## SrCa3Mg8 [P3m1]
PBEsol results
energy of mixing from SrMg2 and CaMg2 in the P63/mmc structure: 2.181 meV/atom